Computed values

crystal & symmetry & system & theory & remark & result \\
\hline
zinc-blende GaAs & F-43m & interstitial As, net spin 0 μB at charge +1 and 1 μB at charge 0, in a metastable form at charge 0 & DFT-HSE06 & one vibration describes it poorly; such values missed their lab check & dimensionless Huang–Rhys coupling constant S for the defect relaxing in charge state +1 from its charge 0 geometry 59; energy of the effective phonon mode at charge +1, 1D configuration coordinate for the +1/0 transition 13 meV; energy of the effective phonon mode at charge 0, 1D configuration coordinate for the +1/0 transition 14 meV; photoluminescence linewidth at 0 K for recombination of a valence-band hole with the defect in charge state 0 0.07 eV \\
bare AlN(10-10) & - & surface Al atom (bonded to 3 N, and to N of the adsorbate; 0.1 Å above the adsorbate-free surface's top heavy atom; one of 3 alike) beside reacted W(NtBu)2(NMe2)2 (split into C10H24N3W (on Al and N) and C2H6N (on Al)), coverage 0.59 per nm² & r2SCAN ΔSCF on r2SCAN+rVV10 geometries & its lab check passed, but had no case like this; its calibration, in a metal, may not carry over; other products may be lower & binding energy Eb of the aluminum 2p3/2 level with respect to the vacuum level of the surface without adsorbates (calibrated to one measured line) 77.63 eV \\
C grain-boundary diffusion in the (101̄1)[12̄10] symmetric tilt GB of HCP Ru & - & - & DFT-PBEsol & the same calculation in r2SCAN missed its lab check & energy of the segregated solute minus that at its most stable site in bulk Ru -0.46 eV \\
C on O's site with added H near the interface of amorphous Al2O3 on β-Ga2O3(-201) & - & 0.8 Å into the β-Ga2O3 from interface 1 & DFT-HSE06 & one site in one model; a metastable level; the passivant doesn't stay bonded at the defect; this method missed its lab check & (+2/+1) defect level above EV of β-Ga₂O₃ 1.44 eV; (+1/0) defect level above EV of β-Ga₂O₃ 3.37 eV \\
m-phase HfO₂(001) on an amorphous SiO₂ layer & - & Si atom (bonded to 3 O at 1.60 to 1.64 Å and 1 N at 1.85 Å; bonded to the added N; 1.3 Å into the amorphous SiO2 from the interface) at an O vacancy with added N (charge +3; 0.6 Å into the amorphous SiO2 from the interface) in a stack & PBEsol ΔSCF on HSE06 geometries & atoms' shifts narrowly missed their lab check; one small model of the interface; includes a wider rearrangement of the stack; atoms move off their sites; the atoms were relaxed in a higher electronic state; a final state kept from drawing electrons into an empty level; the frozen core made Si's shifts 12% too large in test molecules & ΔEB(Si 2p) referenced to the average line position inside the a-SiO₂ layer without the defect 0.51 eV; initial-state Si 2p CLS vs. the mean line of the defect-free a-SiO₂ interior 1.29 eV; Si 2p CLS, screening part (ref. mean line inside defect-free a-SiO₂) -0.78 eV \\
a Ge vacancy near the interface of HfO2/SiO2 on Si0.75Ge0.25(001) strained to Si & - & 7.3 Å into the Si0.75Ge0.25 from interface 4, the lower (001) face of Si0.75Ge0.25 against SiO2, at a site bonded to 1 Ge + 3 Si & DFT-r2SCAN & one site in one model; shallow levels aren't counted; the defect moves or rebonds away from this site & energetically favoured charge state with EF at the top of the Si₀.₇₅Ge₀.₂₅ valence band 0.00 e; thermodynamically stable charge state at EF = E_CBM in Si₀.₇₅Ge₀.₂₅ -2 e \\
non-crystalline In-Ga oxide of metal composition In:Ga = 2:1 & - & H atom (neighbours Ga at 1.67 Å (which has 4 O), In at 2.07 Å (5 O); nearest O at 2.36 and 2.39 Å) at an O vacancy holding one H (charge -1; as H on metal; the missing O was bonded to 3 In and 1 Ga; nearest metals In at 1.9 Å, Ga at 2.1 Å, In at 2.1 Å, In at 2.6 Å and In at 3.3 Å) & HSE06 on r2SCAN geometries & such values missed their lab check, which had only other elements; a learned potential made the glass; the structure isn't a minimum in HSE06; it may ionize in a larger cell; metals trap two of the electrons, and in HSE06 such forms are almost never as stable as charge +1 & C_Q(²H) 0.053 MHz; quadrupole asymmetry parameter η 0.51 \\
rutile (titanium dioxide) & - & substitutional Ru on the Ti site (Ru(Ti)), total spin moment of 3 μB in the +1 charge state and 2 μB in the 0 charge state, with a metastable structure in the +1 charge state & DD-r2SCAN & depends on the cell's size; such values missed their lab check & vertical optical emission energy, conduction band to defect, charge +1 before capture 0.93 eV; vertical photoionization energy for electron emission from charge state 0 2.59 eV \\
hexagonal boron nitride & - & O-vacancy pair (O(N)–V(B)), at the measured lattice, charge 0, spin 1, about C2v symmetry, nucleus: N with 3 B at 1.44 to 1.45 Å, 2.37 Å from the atom with the most spin, mean of 2 alike & DD-PBE0 on HSE06 geometries & - & isotropic ¹⁴N hfcc 6.92 MHz; axial part b of the ¹⁴N hyperfine interaction (A∥ = a_iso + 2b) 1.40 MHz; ¹⁴N nuclear quadrupole coupling constant -0.33 MHz; net spin within the atom's Voronoi cell 0.042 electrons \\
a free-standing (100) film of 6 cation layers cut from cubic (Fm-3m) HfO2 & - & with 1 H2O taken up on each face per 25 Å² cell & r2SCAN+rVV10 & not checked against measurements; the film left that phase as it relaxed, and what it became depends on the search & percentage change from bulk in the separation of cation layers 1 and 2 (labelled from the surface inwards, mean of upper and lower faces) 3.1 %; percentage change from bulk in the separation of cation layers 2 and 3 (labelled from the surface inwards, mean of upper and lower faces) 3.8 %; percentage change from bulk in the separation of cation layers 3 and 4 (labelled from the surface inwards, mean of upper and lower faces) 3.6 % \\
amorphous CaMgSi2O6 & - & reaction Si-O + NH3 → Si-NH2 + H-O of one molecule with one Si-O bond, at one 1.7 Å bond picked for a low transition state, with the attacked Si bonded to 5 O, and the leaving O to 2 Si at an angle of 126° to the bond & r2SCAN on r2SCAN+rVV10 geometries & not checked against measurements; a learned potential made the glass; other bonds change too; the search is unsure in glasses with a metal & initial-state energy (molecule next to the bond) referenced to the free gas and the bare glass 0.74 eV \\
near-interface V_Ga-H defect in an Al₂O₃/GaN(0001) stack & - & distance from interface 1 3.4 Å, within GaN, (0001) Ga-face in contact with Al₂O₃ & HISS & one site in one model; a metastable level in HSE06; the same calculation in HSE06 missed its lab check & Et − Ev (+1/0), GaN 1.39 eV; Et − Ev (0/-1), GaN 1.78 eV \\
amorphous phase of TeO₂ & - & reaction Te-O + NH3 → Te-NH2 + H-O of one molecule with one Te-O bond, one bond chosen for product stability, 2.12 Å long, coordination 4 O at the attacked Te and 2 Te at the leaving O, angle at that O 141° & r2SCAN+rVV10 & barely checked against measurements; a learned potential made the glass; probably about 0.2 eV too low, to judge by coupled cluster on molecules; the highest of 2 saddles & ΔE‡ (relative to the separated gas molecule and glass) 1.22 eV \\
InGaZnO4 & P2/m & Li on Zn's site next to N on O's site, with its cations ordered, on the O site with 2 Ga + 2 Zn neighbours at a mean 2.03 Å, net spin 2 μB at charge +2 and 1 μB at charge +1, in a metastable form at charge +2 & DD-r2SCAN + one-dimensional multiphonon theory with HSE06 coupling & one charge is never the lowest (negative U); such values missed their lab check badly, and real capture can be far faster & direct multiphonon hole capture cross-section at 300 K, charge state +1 3.5e-18 cm² \\
Sr-doped, O-deficient Pca2_1 ZrO₂ with Sr on 3.12% of cation sites and O vacancies on 1.56% (charge-compensating) plus 1.56% (uncompensated) of the O sites & - & zero stress, single Zr₃₁SrO₆₂ SQS, single domain, axis 1 ∥ long axis, axis 3 ∥ P (fluorite reference) & DFT-PBEsol & not checked against measurements & piezoelectric stress coefficient e33 -1.59 C m⁻²; piezoelectric stress coefficient e31 -1.14 C m⁻²; piezoelectric stress coefficient e32 -1.69 C m⁻²; piezoelectric stress coefficient e15 -0.17 C m⁻²; piezoelectric stress coefficient e24 0.74 C m⁻² \\
short-circuited SrVO₃(001)/ZrO₂(001)/SrVO₃(001) capacitor with a polar Pca2_1 film and SrO-terminated electrodes & - & 8 metal-cation planes, cubic perovskite SrVO₃ coherently strained to the film, abrupt and single-domain, polarization relative to the cubic fluorite phase & PBEsol in Quantum ESPRESSO on r2SCAN+rVV10 geometries & the same calculation in HSE06 missed its lab check; the electrode is strained by up to 6.3%; sensitive to spin & n-type Schottky barrier with polarisation pointing away from the interface 1.19 eV; conduction-band offset from the electrode Fermi level (P toward the interface) 1.76 eV; hole injection barrier at the electrode from which the polarization points away 2.65 eV; hole Schottky barrier height with polarization pointing toward the interface 2.08 eV \\
hexagonal La2O3 & P-3m1 & C on La's site, net spin 0 μB at charge +1 and 1 μB at charge 0 & DFT-HSE06 & one charge is never the lowest (negative U) & (+1/0) level relative to the valence band maximum 4.73 eV; (+1/0) level's depth below the conduction band minimum 0.51 eV \\
non-crystalline In–Ga–Zn oxide with [In]:[Ga]:[Zn] = 3:1:1 & - & O atom (bonded to 3 In and 1 Ga; 2.67 Å from the defect) at an O vacancy holding one H (charge -1; as H on metal; the missing O was bonded to 4 In; nearest metals In at 2.2 Å, In at 2.3 Å, In at 2.5 Å, In at 2.6 Å and Ga at 3.5 Å) & DFT-r2SCAN & not checked against measurements; a learned potential made the glass; it may ionize in a larger cell; metals trap two of the electrons, and in HSE06 such forms are almost never as stable as charge +1; without the cell's charged background, about 0.2 eV higher per unit of positive charge; with the core hole its sign may differ & initial-state O 1s binding energy relative to the average for oxygen in the defect-free film 0.57 eV; defect-induced initial-state shift in the O 1s binding energy of the same atom 0.13 eV \\
bond-breaking step that turns adsorbed CH₂CCHCO into adsorbed CHCCHCO plus hydrogen adatom on Al/Ru-terminated RuAl(110) & - & - & RPBE//rev-vdW-DF2 & - & activation energy from the adsorbed reactant 0.10 eV \\
α-beryllium oxide & - & H-H pair (Hᵢ–Hᵢ), charge 0, C3v symmetry, local vibrational mode: the highest of 3, mainly a stretch of H-H & HSE06 at r2SCAN's lattice & - & ω_harm 4843 cm^-1 \\
the transition state for diffusion of O into the Si-terminated C49-TiSi2(021) surface & - & axes a < c < b, the most weakly bound atom of an adsorbed layer of 9.8 O atoms/nm² (8 per cell), with the others left on the surface, between its most stable site on the surface and that up to 2.37 Å deep & rev-vdW-DF2 & the real surface would probably be partly covered by its own adatoms; the layer reconstructs the surface, and other reconstructions may be lower; the highest saddle may be that of a move along the surface & max. host atom displacement (combined effect of all O in the cell) 0.96 Å; E_strain of the host lattice (whole cell, due to all O atoms) 3.48 eV \\
an In dangling bond (backed by two P and one O) with added H near the interface of Al2O3 on In-terminated InP(001) & - & 0.3 Å into the InP from interface 2, the lower cation-terminated (001) face of InP against Al2O3 & DFT-HSE06 & one site in one model; the defect moves or rebonds away from this site; a lower structure may be missing; not checked against measurements & H binding energy relative to the gas-phase atom (positive when bound, EF midway between the VBM and CBM of InP) 1.68 eV; energy released on binding a free H atom with the Fermi level at the bottom of the InP conduction band 2.34 eV \\
Ta₂N (ditantalum nitride) & P3̄m1 & freestanding 1.87 nm (011̄1) film, atomic layers: 24, termination: Ta on N (both faces), unrelaxed first interlayer spacing: 0.18 Å, temperature: 300 K, current direction: [112̄3̄] & PBEsol on rescaled r2SCAN geometries & not checked against measurements & width-normalized ballistic conductance at ΔEF = -0.2 eV 10.9 G₀/nm; width-normalized ballistic conductance at ΔEF = -0.1 eV 12.1 G₀/nm; width-normalized ballistic conductance at ΔEF = +0.1 eV 15.0 G₀/nm; width-normalized ballistic conductance at ΔEF = +0.2 eV 16.0 G₀/nm \\
diffusion of the interstitial H along the coincidence interface of C54 TiSi2(001) with Ti-terminated TiN(111) & - & supercell of 7:19 surface unit cells, 4.2° in-plane rotation, -3.1% and -3.6% strain applied to TiN, indexed with a < b < c & DFT-r2SCAN & this method missed its lab check; an idealized interface; the host has moments that may be an artifact; not relaxed in its magnetic state; the interface was relaxed in a higher electronic state & migration barrier along [110] 1.25 eV; migration energy barrier for the in-plane direction perpendicular to [110] 1.25 eV; lowest-direction migration energy relative to bulk 0.86 eV; migration barrier in the easiest direction minus the bulk's, plus the segregation energy -0.24 eV \\